Calculated properties

When Zn3Mn (space group Pm-3m) is calculated with MACE-MPA-0 (machine-learned potential) (remark: not the ground state), the bulk modulus is 90 GPa.